[MACE-MPA-0 (machine-learned potential)] orthorhombic W2IrNi (Pmm2, no. 25): lowest optical phonon at the zone centre (negative if imaginary) = 69.39 cm⁻¹
[r²SCAN] MgHg3SeTe3 (R3m), on the lattice of MgCd3SeTe3: lowest optical phonon at the zone centre (negative if imaginary) = 17.54 cm⁻¹
[r²SCAN] tetragonal HgHfPd (P4/nmm, no. 129): lowest optical phonon at the zone centre (negative if imaginary) = 50.27 cm⁻¹
[SevenNet-l3i5 (machine-learned potential)] ScNbSe4 (P2/c): lowest optical phonon at the zone centre (negative if imaginary) = -28.23 cm⁻¹
[SevenNet-l3i5 (machine-learned potential)] cubic W3Rh (Pm-3m, no. 221): lowest optical phonon at the zone centre (negative if imaginary) = 72.85 cm⁻¹
[optPBE-vdW] orthorhombic BaSBr (Immm, no. 71): lowest optical phonon at the zone centre (negative if imaginary) = 49.96 cm⁻¹
[PET-OMat-S (machine-learned potential)] Rb2LiBi (Cmcm), +2% biaxial strain in the (001) plane: lowest optical phonon at the zone centre (negative if imaginary) = 34.55 cm⁻¹
[HSE06] hexagonal VRu3 (P63/mmc, no. 194): lowest optical phonon at the zone centre (negative if imaginary) = -101.2 cm⁻¹
[SevenNet-l3i5 (machine-learned potential)] trigonal La2N (P-3m1, no. 164) (remark: doubtful: it relaxed to a cell whose proportions differ from the given one's by over 8%): lowest optical phonon at the zone centre (negative if imaginary) = 47.39 cm⁻¹
[r²SCAN] monoclinic CaSbO2Cl (P21/m, no. 11), -2% (001) biaxial strain: lowest optical phonon at the zone centre (negative if imaginary) = 90.77 cm⁻¹, mean electronic relative permittivity = 3.709, long-wavelength refractive index (mean over directions) = 1.926
[PET-MAD-S 1.6 (machine-learned potential)] hexagonal LaRh2Zn3 (P6/mmm, no. 191), +1% uniaxial deformation along [1-100]: lowest optical phonon at the zone centre (negative if imaginary) = 85.12 cm⁻¹
[r²SCAN] L10 NbIr, -0.5% uniaxial deformation along [100]: lowest optical phonon at the zone centre (negative if imaginary) = 147.3 cm⁻¹
[PET-MAD-S 1.6 (machine-learned potential)] defect chalcopyrite magnesium gallium selenide: lowest optical phonon at the zone centre (negative if imaginary) = 82.65 cm⁻¹, mean lattice thermal conductivity at 300 K = 7.516 W/(m K), lattice thermal conductivity across the c axis at 300 K = 6.579 W/(m K), lattice thermal conductivity along the c axis at 300 K = 9.391 W/(m K), mean lattice thermal conductivity at 300 K with a single isotope of each element = 7.760 W/(m K)
[LDA] SrCaAu2 (Fm-3m): lowest optical phonon at the zone centre (negative if imaginary) = 50.28 cm⁻¹
[PBEsol] Ba3CdO4 (Cmmm): lowest optical phonon at the zone centre (negative if imaginary) = -122.4 cm⁻¹, mean electronic relative permittivity = 4.791, long-wavelength refractive index (mean over directions) = 2.189
[rVV10] trigonal W4Se5Te3 (P3m1, no. 156): lowest optical phonon at the zone centre (negative if imaginary) = 13.82 cm⁻¹
[rev-vdW-DF2] L11 PtCu (R-3m, no. 166), 3 GPa: lowest optical phonon at the zone centre (negative if imaginary) = 111.4 cm⁻¹
[LDA] tetragonal In2AsN (P4/mmm, no. 123): lowest optical phonon at the zone centre (negative if imaginary) = -174.0 cm⁻¹
[optB88-vdW] BaLu2Se3 (P-3m1): lowest optical phonon at the zone centre (negative if imaginary) = 66.80 cm⁻¹
[HSE06] Ti2TaMo3 (Cmmm), -1% uniaxial strain along [100]: lowest optical phonon at the zone centre (negative if imaginary) = 108.2 cm⁻¹
[HSE06] tetragonal Rh3CuAl2 (P4/mmm, no. 123): lowest optical phonon at the zone centre (negative if imaginary) = 116.5 cm⁻¹
[PET-MAD-S 1.6 (machine-learned potential)] trigonal SnSi6C (P3m1, no. 156), 5 GPa: lowest optical phonon at the zone centre (negative if imaginary) = 60.34 cm⁻¹
[HSE06] tetragonal YZr2Ni (P4mm, no. 99): lowest optical phonon at the zone centre (negative if imaginary) = 73.37 cm⁻¹
[r²SCAN] monoclinic MgCd2Se3 (Cc, no. 9): lowest optical phonon at the zone centre (negative if imaginary) = 37.35 cm⁻¹, mean electronic relative permittivity = 5.539, long-wavelength refractive index (mean over directions) = 2.354